Calculated properties

Calculations on Fe2Co3Al (space group Cmmm) with DFT-PBEsol yield a mean spin polarisation of a current that phonons alone scatter of 89 %, a largest spin polarisation along any direction of a current that phonons alone scatter of 95 %, a size of the mean spin polarisation of a current that phonons alone scatter of 89 % and a phonon-limited resistivity at 300 K along the best direction of 4.59 μΩ cm.

With DFT-PBEsol, we obtain for Mn5Ni8Sn3 (space group R-3m) a mean spin polarisation of a current that phonons alone scatter of 92 %, a largest spin polarisation along any direction of a current that phonons alone scatter of 92 %, a size of the mean spin polarisation of a current that phonons alone scatter of 92 % and a phonon-limited resistivity at 300 K along the best direction of 13.55 μΩ cm.

Calculations on FePd2Pt5 (space group I4/mmm) with DFT-PBEsol yield a mean spin polarisation of a current that phonons alone scatter of 28 %, a largest spin polarisation along any direction of a current that phonons alone scatter of 38 %, a size of the mean spin polarisation of a current that phonons alone scatter of 28 % and a phonon-limited resistivity at 300 K along the best direction of 10.08 μΩ cm.

Calculations on Fe13Ir3 (space group P4/mmm) with DFT-PBEsol yield a mean spin polarisation of a current that phonons alone scatter of 11 %, a largest spin polarisation along any direction of a current that phonons alone scatter of 20 %, a size of the mean spin polarisation of a current that phonons alone scatter of 11 % and a phonon-limited resistivity at 300 K along the best direction of 14.87 μΩ cm.

With DFT-PBEsol, we obtain for FeNi8 (space group I4/mmm) a mean spin polarisation of a current that phonons alone scatter of 84 %, a largest spin polarisation along any direction of a current that phonons alone scatter of 84 %, a size of the mean spin polarisation of a current that phonons alone scatter of 84 % and a phonon-limited resistivity at 300 K along the best direction of 1.92 μΩ cm.

With DFT-PBEsol, we obtain for Y3MnNi8 (space group R3m) a mean spin polarisation of a current that phonons alone scatter of 15 %, a largest spin polarisation along any direction of a current that phonons alone scatter of 19 %, a size of the mean spin polarisation of a current that phonons alone scatter of 15 % and a phonon-limited resistivity at 300 K along the best direction of 32.60 μΩ cm.

Calculations on Fe3Pt13 (space group Amm2) with DFT-PBEsol yield a mean spin polarisation of a current that phonons alone scatter of 63 %, a largest spin polarisation along any direction of a current that phonons alone scatter of 67 %, a size of the mean spin polarisation of a current that phonons alone scatter of 63 % and a phonon-limited resistivity at 300 K along the best direction of 23.04 μΩ cm.

Calculations on Fe2Ge (space group P-62m) with DFT-PBEsol yield a mean spin polarisation of a current that phonons alone scatter of 86 %, a largest spin polarisation along any direction of a current that phonons alone scatter of 88 %, a size of the mean spin polarisation of a current that phonons alone scatter of 86 % and a phonon-limited resistivity at 300 K along the best direction of 18.09 μΩ cm.